{"formula": "monoclinic KHfS2F", "sg": "#11", "case": "Nb_Hf, Δμ at the growth limit of lowest defect ΔHf", "xc": "r2SCAN with HSE06 band edges", "defect formation energy ΔHD,q (q = +1, EF = EV) [eV]": -0.79, "defect formation energy ΔHD,q (q = 0, EF = EV) [eV]": 0.86, "defect formation energy ΔHD,q (q = -1, EF = EV) [eV]": 3.33}
{"formula": "bixbyite In2O3", "case": "Se_O", "xc": "r2SCAN with HSE06 band edges", "remark": "further charges may be stable", "charge-state transition level (4+/2+) referenced to the VBM [eV]": 1.10, "charge-state transition level (4+/2+) under the CBM [eV]": 1.49, "charge-state transition level (2+/0) referenced to the VBM [eV]": 1.65, "charge-state transition level (2+/0) under the CBM [eV]": 0.95}